First-principles data

a-HfO2 (6.7 OH/nm²), reaction Mo(NMe2)4 → Mo(NMe2)3* + NMe2* (Mo(NMe2)4 = tetrakis(dimethylamido)molybdenum), at a gas pressure of 10 Pa, in a 1.19 nm² simulation cell by transition-state theory on r2SCAN+rVV10 (remark: this method missed its lab check on sticking probabilities; a lower path may exist; a spin crossing wasn't calculated; a structure isn't fully relaxed; crowded by its periodic images; one patch of a glass that a learned potential made; other bonds change too; the path was followed in a higher electronic state; the product can fall back, so it assumes a further step that takes 1 s; with estimated vibrations) => log10 of the net rate per site in s⁻¹ at 150 °C, for this reaction in the absence of competing ones -16.0, log10 of the net rate per site in s⁻¹ at 250 °C, for this reaction in the absence of competing ones -16.6, log10 of the net rate per site in s⁻¹ at 350 °C, for this reaction in the absence of competing ones -17.0, log10 of the net rate per site in s⁻¹ at 450 °C, for this reaction in the absence of competing ones -17.3
clean Ru(0001), reaction Ru(EtCp)2 → C14H17Ru* + H* (by C-H scission; Ru(EtCp)2 = bis(ethylcyclopentadienyl)ruthenium) at a full inhibitor layer of p-toluidine (bound by toluidine → C7H8N* + ½ H2; 1.9 per nm²), less one molecule per cell,, at a gas pressure of 10 Pa, in a 1.57 nm² simulation cell by transition-state theory on optB88-vdW//r2SCAN+rVV10 (remark: not checked against measurements; a higher saddle may lie on the way; assumes that the H is carried off; with estimated vibrations) => log10 of the net rate per site in s⁻¹ at 150 °C, for this reaction in the absence of competing ones -0.5, log10 of the net rate per site in s⁻¹ at 250 °C, for this reaction in the absence of competing ones 2.1, log10 of the net rate per site in s⁻¹ at 350 °C, for this reaction in the absence of competing ones 3.7
W(110) + (2×1)-O(3-fold hollow) at θ = 1/2, bis(cyclopentadienyl)ruthenium adsorbed, lateral cell area: 1.13 nm² by optB88-vdW//r2SCAN+rVV10 (remark: not checked against measurements) => molecular adsorption energy (negative if bound) -0.76 eV
clean TiN(100) surface, reaction [C2H4S2]H* + Ru(EtCp)2 → [C2H4S2]Ru(EtCp)* + EtCpH (Ru(EtCp)2 = bis(ethylcyclopentadienyl)ruthenium) at a full inhibitor layer of 1,2-ethanedithiol (bound by ethanedithiol → C2H5S2* + ½ H2; 3.4 per nm²), at a gas pressure of 10 Pa, in a 1.78 nm² simulation cell by transition-state theory on rev-vdW-DF2//r2SCAN+rVV10 (remark: not checked against measurements; an unconfirmed saddle; other bonds change too; the reference layer relaxed to a lower form; with estimated vibrations) => log10 of the net rate per site in s⁻¹ at 150 °C, for this reaction in the absence of competing ones -20.1, log10 of the net rate per site in s⁻¹ at 250 °C, for this reaction in the absence of competing ones -16.4, log10 of the net rate per site in s⁻¹ at 350 °C, for this reaction in the absence of competing ones -13.9
a-SiO2 (4.1 OH/nm²), reaction O-H* + Mn(EtCp)2 → O-Mn(EtCp)* + EtCpH (Mn(EtCp)2 = bis(ethylcyclopentadienyl)manganese), lateral cell area: 1.45 nm² by optB88-vdW//r2SCAN+rVV10 (remark: r2SCAN+rVV10 missed its lab check on barriers; one patch of a glass that a learned potential made; the gas's spin state is unsure; the slab has a lower form) => E_TS − E(separated reactants) -1.06 eV